When CuAgK₂Cl₄ in #74 is calculated with r2SCAN+rVV10, the electron occupation of the 3p subshell per potassium atom is 6.0, the barycentre of the filled part of the K 3p band referenced to the valence band edge Ev is -13.40 eV, the electron occupation of the 4d subshell per silver atom is 9.9, the barycentre of the filled part of the Ag 4d band referenced to the valence band edge Ev is -2.75 eV, the electron occupation of the 3d subshell per copper atom is 9.8 and the barycentre of the filled part of the Cu 3d band referenced to the valence band edge Ev is -0.40 eV.

When HgPbCaO₄ in #10 is calculated with r²SCAN, the electron occupation of the 2p subshell per oxygen atom is 5.1 and the barycentre of the filled part of the O 2p band referenced to the valence band edge Ev is -1.89 eV.

When NbBiSr₂O₆ in #201 is calculated with r²SCAN, the electron occupation of the 6s subshell per bismuth atom is 1.8, the barycentre of the filled part of the Bi 6s band referenced to the valence band edge Ev is -8.43 eV, the electron occupation of the 6p subshell per bismuth atom is 1.3, the barycentre of the filled part of the Bi 6p band referenced to the valence band edge Ev is -4.88 eV, the electron occupation of the 4d subshell per niobium atom is 2.6 and the barycentre of the filled part of the Nb 4d band referenced to the valence band edge Ev is -4.65 eV.

When RuMn₄V₅ in #123 is calculated with r²SCAN, the electron occupation of the 3d subshell per vanadium atom is 3.9, the V 3d-band center vs. EF (occupied states) is -2.12 eV, the electron occupation of the 3d subshell per manganese atom is 5.8, the Mn 3d-band center vs. EF (occupied states) is -2.56 eV, the electron occupation of the 4d subshell per ruthenium atom is 7.3 and the Ru 4d-band center vs. EF (occupied states) is -3.42 eV.

We ran r²SCAN on ZrScAs in #129 and found that its electron occupation of the 3d subshell per scandium atom is 1.9, its Sc 3d-band center vs. EF (occupied states) is -1.83 eV, its electron occupation of the 4d subshell per zirconium atom is 3.3, its Zr 4d-band center vs. EF (occupied states) is -1.90 eV, its electron occupation of the 4s subshell per arsenic atom is 1.5 and its As 4s-band center vs. EF (occupied states) is -11.69 eV.

When Ti₂GeO₆ in #136 is calculated with r²SCAN, the electron occupation of the 3d subshell per titanium atom is 1.9, the barycentre of the filled part of the Ti 3d band referenced to the valence band edge Ev is -3.73 eV, the electron occupation of the 4s subshell per germanium atom is 0.6, the barycentre of the filled part of the Ge 4s band referenced to the valence band edge Ev is -8.03 eV, the electron occupation of the 4p subshell per germanium atom is 0.9 and the barycentre of the filled part of the Ge 4p band referenced to the valence band edge Ev is -5.22 eV.

We ran r2SCAN+rVV10 on C₂₂H₂₄N₄O₁₀ in #2 and found that its electron occupation of the 2p subshell per nitrogen atom is 3.0 and its barycentre of the filled part of the N 2p band referenced to the valence band edge Ev is -4.19 eV.

When CeCaNa₂Te₄ in #10 is calculated with r2SCAN+rVV10, the electron occupation of the 5d subshell per cerium atom is 2.2, the electron occupation of the 4f subshell per cerium atom is 1.1, the barycentre of the filled part of the Ce 4f band referenced to the valence band edge Ev is -0.59 eV, the electron occupation of the 5s subshell per tellurium atom is 1.8, the barycentre of the filled part of the Te 5s band referenced to the valence band edge Ev is -9.78 eV and the electron occupation of the 5p subshell per tellurium atom is 4.9.

When Zn₅Cu₂TiHf₂ in #127 is calculated with r²SCAN, the electron occupation of the 3d subshell per zinc atom is 9.9 and the Zn 3d-band center vs. EF (occupied states) is -7.46 eV.

When RbTlSiTe2S in C2/m is calculated with r2SCAN+rVV10, the electron occupation of the 5s subshell per tellurium atom is 1.8, the barycentre of the filled part of the Te 5s band referenced to the valence band edge Ev is -10.23 eV, the electron occupation of the 5p subshell per tellurium atom is 4.5, the barycentre of the filled part of the Te 5p band referenced to the valence band edge Ev is -1.53 eV, the electron occupation of the 3p subshell per sulfur atom is 4.6 and the barycentre of the filled part of the S 3p band referenced to the valence band edge Ev is -3.53 eV.

When AgNiY₃ in #12 is calculated with r²SCAN, the electron occupation of the 4d subshell per yttrium atom is 2.1, the Y 4d-band center vs. EF (occupied states) is -1.51 eV, the electron occupation of the 3d subshell per nickel atom is 8.9, the Ni 3d-band center vs. EF (occupied states) is -2.11 eV, the electron occupation of the 4d subshell per silver atom is 9.8 and the Ag 4d-band center vs. EF (occupied states) is -5.15 eV.

We ran r²SCAN on BiPtPd₁₄ in #38 and found that its electron occupation of the 4d subshell per palladium atom is 9.3, its Pd 4d-band center vs. EF (occupied states) is -2.48 eV, its electron occupation of the 5d subshell per platinum atom is 9.0, its Pt 5d-band center vs. EF (occupied states) is -2.99 eV, its electron occupation of the 6s subshell per bismuth atom is 1.7 and its Bi 6s-band center vs. EF (occupied states) is -11.53 eV.

We ran r²SCAN on Ga₂AuBa in #63 and found that its electron occupation of the 5p subshell per barium atom is 5.9, its Ba 5p-band center vs. EF (occupied states) is -13.92 eV, its electron occupation of the 5d subshell per gold atom is 9.5, its Au 5d-band center vs. EF (occupied states) is -5.21 eV, its electron occupation of the 4s subshell per gallium atom is 1.4 and its Ga 4s-band center vs. EF (occupied states) is -5.88 eV.

We ran r²SCAN on CoRbH₃ in #194 and found that its electron occupation of the 4p subshell per rubidium atom is 6.0, its Rb 4p-band center vs. EF (occupied states) is -12.33 eV, its electron occupation of the 3d subshell per cobalt atom is 7.9, its Co 3d-band center vs. EF (occupied states) is -2.03 eV, its electron occupation of the 1s subshell per hydrogen atom is 1.3 and its H 1s-band center vs. EF (occupied states) is -4.97 eV.

We ran r²SCAN on NpMg₂Li₃S₆ in #12 and found that its electron occupation of the 6d subshell per neptunium atom is 2.7, its electron occupation of the 5f subshell per neptunium atom is 3.9, its barycentre of the filled part of the Np 5f band referenced to the valence band edge Ev is -1.01 eV, its electron occupation of the 3p subshell per sulfur atom is 4.9 and its barycentre of the filled part of the S 3p band referenced to the valence band edge Ev is -2.08 eV.

When BiBa₇Te₅ in #63 is calculated with r2SCAN+rVV10, the electron occupation of the 5p subshell per barium atom is 6.0, the Ba 5p-band center vs. EF (occupied states) is -14.59 eV, the electron occupation of the 6s subshell per bismuth atom is 1.9, the Bi 6s-band center vs. EF (occupied states) is -10.18 eV, the electron occupation of the 6p subshell per bismuth atom is 4.9 and the Bi 6p-band center vs. EF (occupied states) is -1.65 eV.